[MS-PBEl] Ta2Cu3 (P4/nmm): reflectivity at 589 nm = 53.39 %, n(589 nm) = 2.358, optical extinction coefficient at a wavelength of 589 nm = 2.993, n(193 nm) = 1.423, optical extinction coefficient at a wavelength of 193 nm = 2.274
[DFT (r2SCAN)] indium lanthanum arsenide In3LaAs2 (P-3m1), using the Li3LaAs2 cell parameters: reflectivity at 589 nm = 70.71 %, n(589 nm) = 2.780, optical extinction coefficient at a wavelength of 589 nm = 4.866, n(193 nm) = 0.858, optical extinction coefficient at a wavelength of 193 nm = 2.328
[DFT (PBEsol)] intermetallic MgTiCdGa (Pmmm): reflectivity at 589 nm = 47.90 %, n(589 nm) = 3.197, optical extinction coefficient at a wavelength of 589 nm = 2.633, n(193 nm) = 0.587, optical extinction coefficient at a wavelength of 193 nm = 2.433
[MS-B86bl] Zr4GeCdC2 (P-6m2): reflectivity at 589 nm = 51.44 %, n(589 nm) = 2.522, optical extinction coefficient at a wavelength of 589 nm = 2.893, n(193 nm) = 1.792, optical extinction coefficient at a wavelength of 193 nm = 2.305
[DFT (r2SCAN)] Zr2SSeTe2 (Pmm2): reflectivity at 589 nm = 36.77 %, n(589 nm) = 3.452, optical extinction coefficient at a wavelength of 589 nm = 1.420, n(193 nm) = 1.662, optical extinction coefficient at a wavelength of 193 nm = 1.464
[DFT (PBEsol)] Zr2PdNiSi4 (Pm): reflectivity at 589 nm = 54.67 %, n(589 nm) = 3.762, optical extinction coefficient at a wavelength of 589 nm = 3.244, n(193 nm) = 1.545, optical extinction coefficient at a wavelength of 193 nm = 2.716
[MS-B86bl] LaIrSbO6 (P312), -4.5% (0001) biaxial strain: reflectivity at 589 nm = 15.98 %, n(589 nm) = 2.331, optical extinction coefficient at a wavelength of 589 nm = 0.038, n(193 nm) = 2.608, optical extinction coefficient at a wavelength of 193 nm = 1.382
[DFT (PBEsol)] TaCrIr6 (P4/mmm): reflectivity at 589 nm = 63.36 %, optical extinction coefficient at a wavelength of 589 nm = 4.345, n(193 nm) = 1.040, optical extinction coefficient at a wavelength of 193 nm = 2.340
[DFT (r2SCAN)] zinc peroxide (Pa-3), uniaxial strain ε = +2% along [110]: reflectivity at 589 nm = 11.12 %, n(589 nm) = 2.000, optical extinction coefficient at a wavelength of 589 nm = 0.000, n(193 nm) = 2.428, optical extinction coefficient at a wavelength of 193 nm = 0.328
[DFT (PBEsol)] intermetallic W2Mn3Co (R-3m), using the Nb2Mn3Co cell parameters: reflectivity at 589 nm = 62.40 %, n(589 nm) = 3.210, optical extinction coefficient at a wavelength of 589 nm = 4.053, n(193 nm) = 0.974, optical extinction coefficient at a wavelength of 193 nm = 2.558
[BEEF-vdW] In2AlSb2As (P3m1): reflectivity at 589 nm = 40.73 %, n(589 nm) = 3.683, optical extinction coefficient at a wavelength of 589 nm = 1.711, n(193 nm) = 0.760, optical extinction coefficient at a wavelength of 193 nm = 1.990
[DFT (r2SCAN)] rubidium potassium silver chloride RbKAg2Cl6 (P-1), under 2 GPa pressure: reflectivity at 589 nm = 7.986 %, n(589 nm) = 1.242, optical extinction coefficient at a wavelength of 589 nm = 0.610, n(193 nm) = 1.987, optical extinction coefficient at a wavelength of 193 nm = 0.239
[DFT (PBEsol)] HfNbLiCuSn4 (Pmm2): reflectivity at 589 nm = 55.95 %, n(589 nm) = 3.574, optical extinction coefficient at a wavelength of 589 nm = 3.396, n(193 nm) = 1.012, optical extinction coefficient at a wavelength of 193 nm = 2.637
[N12] intermetallic Co3GaAl2 (I4/mmm), I4/mmm atomic arrangement with 56% mixed pairs: reflectivity at 589 nm = 49.50 %, n(589 nm) = 2.710, optical extinction coefficient at a wavelength of 589 nm = 2.775, n(193 nm) = 2.582, optical extinction coefficient at a wavelength of 193 nm = 2.478
[r2SCAN+D4] arsenic dioxide (Im-3m): reflectivity at 589 nm = 54.69 %, n(589 nm) = 1.360, optical extinction coefficient at a wavelength of 589 nm = 2.537, n(193 nm) = 2.190, optical extinction coefficient at a wavelength of 193 nm = 0.714
[DFT (r2SCAN)] Cd3ZnS3Se (P4/mmm): reflectivity at 589 nm = 27.92 %, n(589 nm) = 3.240, optical extinction coefficient at a wavelength of 589 nm = 0.037, n(193 nm) = 1.524, optical extinction coefficient at a wavelength of 193 nm = 1.988
[DFT (r2SCAN)] intermetallic Ta5Nb3Mn4In4 (I4mm), under 2.5 GPa pressure: reflectivity at 589 nm = 58.27 %, n(589 nm) = 4.425, optical extinction coefficient at a wavelength of 589 nm = 3.603, n(193 nm) = 1.377, optical extinction coefficient at a wavelength of 193 nm = 2.770
[SOGGA] tantalum iron phosphide Ta4FeP (P4/mcc), +2.4% (001) biaxial strain, out-of-plane dimension fixed: reflectivity at 589 nm = 57.17 %, n(589 nm) = 4.434, optical extinction coefficient at a wavelength of 589 nm = 3.447, n(193 nm) = 1.816, optical extinction coefficient at a wavelength of 193 nm = 2.647
[revTPSS] NbSi7C8 (P3m1): reflectivity at 589 nm = 30.67 %, n(589 nm) = 3.441, optical extinction coefficient at a wavelength of 589 nm = 0.364, n(193 nm) = 3.488, optical extinction coefficient at a wavelength of 193 nm = 1.754
[SG4] Sc2Ge2O5 (P-3m1): reflectivity at 589 nm = 25.28 %, n(589 nm) = 2.959, optical extinction coefficient at a wavelength of 589 nm = 0.409, n(193 nm) = 1.995, optical extinction coefficient at a wavelength of 193 nm = 1.944
[DFT (r2SCAN)] D022 niobium trialuminide: reflectivity at 589 nm = 53.13 %, n(589 nm) = 4.761, optical extinction coefficient at a wavelength of 589 nm = 2.728, n(193 nm) = 1.555, optical extinction coefficient at a wavelength of 193 nm = 3.364
[HSE06+BSE] LaGaO3 (Pm-3m): reflectivity at 589 nm = 15.06 %, n(589 nm) = 2.268
[DFT (r2SCAN)] intermetallic MgTaIr2 (Fm-3m): reflectivity at 589 nm = 45.32 %, n(589 nm) = 3.605, optical extinction coefficient at a wavelength of 589 nm = 2.273, n(193 nm) = 1.419, optical extinction coefficient at a wavelength of 193 nm = 2.483
[SOGGA] lead tin zinc sulfide Pb2SnZnS4 (P4/mmm): reflectivity at 589 nm = 52.54 %, n(589 nm) = 4.977, optical extinction coefficient at a wavelength of 589 nm = 2.494, n(193 nm) = 1.149, optical extinction coefficient at a wavelength of 193 nm = 1.831
[DFT (r2SCAN)] Cu2CdSnS4 (Pmm2), on the lattice of Cu2CdSnSe4: reflectivity at 589 nm = 18.69 %, n(589 nm) = 2.216, optical extinction coefficient at a wavelength of 589 nm = 0.748, n(193 nm) = 2.040, optical extinction coefficient at a wavelength of 193 nm = 1.544
[mBEEF] ScPdNS (P4/mmm): reflectivity at 589 nm = 51.31 %, n(589 nm) = 1.313, optical extinction coefficient at a wavelength of 589 nm = 2.331, n(193 nm) = 1.867, optical extinction coefficient at a wavelength of 193 nm = 1.756
[DFT (PBEsol)] Zr6AlSi (P-6m2): reflectivity at 589 nm = 57.94 %, n(589 nm) = 3.437, optical extinction coefficient at a wavelength of 589 nm = 3.606, n(193 nm) = 1.444, optical extinction coefficient at a wavelength of 193 nm = 2.514
[WC] PtCo3Al4 (P4/mmm): reflectivity at 589 nm = 47.17 %, n(589 nm) = 2.631, optical extinction coefficient at a wavelength of 589 nm = 2.595, n(193 nm) = 2.181, optical extinction coefficient at a wavelength of 193 nm = 2.321
[DFT (r2SCAN)] intermetallic Re3Fe3Ga2 (Pmmm), using the Mn3Fe3Ga2 cell parameters (remark: doubtful): reflectivity at 589 nm = 63.48 %, n(589 nm) = 3.467, optical extinction coefficient at a wavelength of 589 nm = 4.245, n(193 nm) = 1.578, optical extinction coefficient at a wavelength of 193 nm = 2.192
[DFT (r2SCAN)] MgPdAu6 (I4/mmm), -1.6% biaxial strain in the (001) plane: reflectivity at 589 nm = 64.38 %, n(589 nm) = 1.600, optical extinction coefficient at a wavelength of 589 nm = 3.347, n(193 nm) = 1.406, optical extinction coefficient at a wavelength of 193 nm = 1.521
[HSE06+BSE] LuScC3N6 (Cm): reflectivity at 589 nm = 17.19 %, n(589 nm) = 2.417
[DFT (r2SCAN)] intermetallic Cu4Al (P213), +2% (001) biaxial strain: reflectivity at 589 nm = 66.52 %, n(589 nm) = 2.397, optical extinction coefficient at a wavelength of 589 nm = 4.135, n(193 nm) = 1.090, optical extinction coefficient at a wavelength of 193 nm = 1.742